[binary-encounter-Bethe (BEB) theory on G0W0 levels//ωB97X-D3(BJ)] gaseous RuMeCl, name: chloro(methyl)ruthenium (remark: not checked against measurements; a ground state's spin is unsure): total electron impact ionisation cross-section at 70 eV = 12.9 Å², total electron impact ionisation cross-section at 100 eV = 12.4 Å², total electron impact ionisation cross-section at 200 eV = 9.82 Å², total electron impact ionisation cross-section at 500 eV = 5.76 Å², total electron impact ionisation cross-section at 1000 eV = 3.49 Å²